Task: estimate the r²SCAN result for Pd4TlSb2As (Imm2).
Answer: Vzz(Tl) -6.70 ×10²¹ V/m², electric field gradient asymmetry η at the thallium nucleus 0.43, Vzz(Sb) 3.66 ×10²¹ V/m², electric field gradient asymmetry η at the antimony nucleus 0.49, unsigned quadrupole coupling constant (QCC) of Sb 48.1 MHz and max. NQR freq. (Sb) 13.8 MHz

Task: estimate the r²SCAN+U result for KV2(P2O7)2 (P-1).
Answer: NN P–O separation 1.50 Å, NN V–O separation 1.89 Å and NN K–O separation 2.78 Å

Q: What does r²SCAN+rVV10 give for Y2SnBi (Cmcm)?
A: The plasma frequency ωp is 2.54 eV, the rms Fermi velocity ⟨v_F²⟩^(1/2) is 4.47 ×10⁵ m/s, the ρλ is 37.5 ×10⁻¹⁶ Ω m², the plasma frequency along the direction where it is lowest is 1.85 eV, the Drude plasma energy (maximum over directions) is 3.36 eV and the product of bulk resistivity and mean free path (ρ0λ) along the optimal axis is 21.0 ×10⁻¹⁶ Ω m².

Task: estimate the r²SCAN+rVV10 result for Sr2CaSe3 (Immm).
Answer: ⟨V_Bader⟩(Sr) 19.1 Å³, ⟨V_Bader⟩(Ca) 14.5 Å³ and ⟨V_Bader⟩(Se) 40.2 Å³

Q: What does r²SCAN give for Sc3RuRh2Si3 (Amm2)?
A: The V/N is 15.6 Å³ per atom.

Q: What does r²SCAN+rVV10 give for Ba2SiTe4 (P21/m)?
A: The energy spacing of the two uppermost valence bands is 0.15 eV.

Q: What does r²SCAN give for Ca2Ni4InGe3 (P-4m2)?
A: The E_form is -0.47 eV/atom.

Q: What does r²SCAN give for PdNb3S6 (P6322)?
A: The Vzz(S) is 5.82 ×10²¹ V/m², the electric field gradient asymmetry η at the sulfur nucleus is 0.45, the unsigned quadrupole coupling constant (QCC) of S is 9.77 MHz and the max. NQR freq. (S) is 5.05 MHz.

Q: What does r²SCAN give for TaAs2 (C2/m)?
A: The PDOS(EF) of tantalum 5d orbitals per eV per atom of Ta is 0.11, the PDOS(EF) of arsenic 4s orbitals per eV per atom of As is 0.003 and the PDOS(EF) of arsenic 4p orbitals per eV per atom of As is 0.039.

Q: What does r²SCAN give for Ta2WFe (Fm-3m)?
A: The wavelength of the reflectance dip is 740 nm and the dip reflectance is 59 %.

Task: estimate the r²SCAN result for Sc4Mg3In2 (P-3m1).
Answer: distance between nearest magnesium atoms 2.90 Å, NN Sc–In separation 2.95 Å and NN Sc–Mg separation 3.13 Å

Q: What does r²SCAN give for ordered In0.5Al0.5N (Pmc21)?
A: The elastic stiffness C11 is 295 GPa, the elastic stiffness C12 is 117 GPa, the elastic stiffness C13 is 93.8 GPa, the elastic stiffness C22 is 297 GPa, the elastic stiffness C23 is 106 GPa and the elastic stiffness C33 is 326 GPa.